{"formula": "2H beta-gallium selenide", "case": "+1.6% biaxial strain in the (0001) plane", "xc": "r²SCAN+D3(BJ)", "strain energy Es [meV/atom]": 4.405, "mean in-plane stress σ∥ (positive = tensile) [GPa]": 1.898}
{"formula": "Al2NP", "sg": "P3m1, No. 156", "case": "+2% biaxial strain in the (0001) plane", "xc": "GGA-PBEsol", "strain energy Es [meV/atom]": 8.332, "mean in-plane stress σ∥ (positive = tensile) [GPa]": 4.368}
{"formula": "Mg2CdZnO4", "sg": "C2/m, No. 12", "case": "+2% biaxial strain in the (100) plane", "xc": "GGA-PBE", "remark": "doubtful: it includes the strain energy of another functional's geometry", "strain energy Es [meV/atom]": -1.716}
{"formula": "FeCo2NiB4", "sg": "Pm, No. 6", "case": "-4.5% biaxial strain in the (100) plane, other dimensions held", "xc": "GGA-PBE", "remark": "doubtful", "strain energy Es [meV/atom]": 73.78}
{"formula": "AlB2P2As", "sg": "Imm2", "case": "-2% uniaxial strain along [010]", "xc": "GGA-PBEsol", "strain energy Es [meV/atom]": 4.429, "tension-positive uniaxial stress [GPa]": -4.757}
{"formula": "In2Ga2SbBi3", "sg": "Pm, No. 6", "case": "-3.6% biaxial strain in the (001) plane", "xc": "GGA-PBEsol", "strain energy Es [meV/atom]": 6.392, "mean in-plane stress σ∥ (positive = tensile) [GPa]": -1.192}
{"formula": "Ta2O5", "sg": "Pbam", "case": "-3% biaxial strain in the (001) plane", "xc": "SevenNet-l3i5 (machine-learned potential)", "strain energy Es [meV/atom]": 4.764, "mean in-plane stress σ∥ (positive = tensile) [GPa]": -2.278}
{"formula": "Sc3InGa2N6", "sg": "P3m1", "case": "-1.2% biaxial strain in the (0001) plane", "xc": "r²SCAN", "strain energy Es [meV/atom]": 5.081, "mean in-plane stress σ∥ (positive = tensile) [GPa]": -6.357}
{"formula": "MnFe4B2P", "sg": "I4/mcm, No. 140", "case": "-1.5% biaxial strain in the (100) plane", "xc": "CHGNet 0.3.0 (machine-learned potential)", "strain energy Es [meV/atom]": 2.043, "mean in-plane stress σ∥ (positive = tensile) [GPa]": -2.090}
{"formula": "NbOBrI", "case": "isolated sheet, -1.5% biaxial strain in its plane", "xc": "MACE-MPA-0+D3(BJ) (machine-learned potential)", "remark": "doubtful", "strain energy Es [meV/atom]": 5.713, "mean normal membrane stress (tension positive) [N/m]": -1.998}
{"formula": "α-quartz silica", "sg": "P3_221, No. 154", "case": "-0.5% biaxial strain in the (0001) plane", "xc": "Tersoff (force field)", "strain energy Es [meV/atom]": 0.228, "mean in-plane stress σ∥ (positive = tensile) [GPa]": -0.538}
{"formula": "Al3P2As", "sg": "Imm2", "case": "+0.8% biaxial strain in the (001) plane", "xc": "LDA", "strain energy Es [meV/atom]": 0.956, "mean in-plane stress σ∥ (positive = tensile) [GPa]": 0.957}
{"formula": "MnFe3", "sg": "C2/m, No. 12", "case": "+3% uniaxial strain along [001]", "xc": "GGA-PBE", "remark": "doubtful", "strain energy Es [meV/atom]": 12.64}
{"formula": "WSi3O8", "sg": "C2, No. 5", "case": "+1% uniaxial strain along [001]", "xc": "GGA-PBEsol", "strain energy Es [meV/atom]": 0.246, "tension-positive uniaxial stress [GPa]": 0.746}
{"formula": "CuCo4AlSe8", "sg": "F-43m, No. 216", "case": "-1% uniaxial strain along [111]", "xc": "GGA-PBE", "strain energy Es [meV/atom]": 0.720, "tension-positive uniaxial stress [GPa]": -1.221}
{"formula": "TiMoAlC", "sg": "P-3m1", "case": "+3% biaxial strain in the (0001) plane, other dimensions held", "xc": "PET-OMat-S (machine-learned potential)", "strain energy Es [meV/atom]": 27.14, "mean in-plane stress σ∥ (positive = tensile) [GPa]": 10.02}